Computed values

- HfZrO4 (space group P-4m2): r2SCAN meta-GGA (remark: doubtful: it includes the strain energy of another functional's geometry) formation energy -3.8 eV per atom
- MgAg6Zn (space group P4/mmm): r2SCAN meta-GGA formation energy -0.1 eV per atom
- InHgB2C2 (space group P-3m1): DFT (PBE) (remark: doubtful: it includes the strain energy of another functional's geometry) formation energy 0.4 eV per atom
- Ge2InSbTe5 (space group P-3m1), P-3m1 atomic arrangement with 33% mixed pairs: r2SCAN+rVV10 (remark: doubtful: it includes the strain energy of another functional's geometry) formation energy -0.1 eV per atom
- scandium monotelluride (space group F-43m): PET-OMAD-S (machine-learned potential) formation energy -0.7 eV per atom
- Ta3PbS6 (space group P63/mcm): r2SCAN+rVV10 (remark: doubtful: it includes the strain energy of another functional's geometry) formation energy -1.2 eV per atom
- NaLiS2 (space group P63/mmc): DFT-LDA formation energy -1.0 eV per atom
- Be2TiGeO6 (space group R3): DFT (PBEsol) (remark: doubtful: it includes the strain energy of another functional's geometry) formation energy -2.3 eV per atom
- BaSrRu2O6 (space group Amm2): r2SCAN meta-GGA (remark: doubtful: it includes the strain energy of another functional's geometry) formation energy -1.9 eV per atom
- Ba3PbTa2O9 (space group P63/mmc): DFT (PBEsol) formation energy -2.8 eV per atom
- Ga2PSb (space group P-4m2): SevenNet-0 (machine-learned potential) formation energy -0.2 eV per atom
- MnCoAgSn (space group F-43m): SCAN (remark: doubtful) formation energy 0.0 eV per atom
- L11 NiCu (space group R-3m): r2SCAN meta-GGA formation energy 0.0 eV per atom
- L12 HfRh3: DFT (PBEsol) formation energy -0.8 eV per atom
- InBNP (space group P-6m2): DFT-LDA (remark: doubtful: it includes the strain energy of another functional's geometry) formation energy 1.9 eV per atom
- zirconium silicate (space group F-43m): DFT (PBE) formation energy -3.0 eV per atom; vs measured: ZrSiO4 (phase not stated): formation enthalpy = -484 kcal/mol, or -3.5 eV/atom (298 K)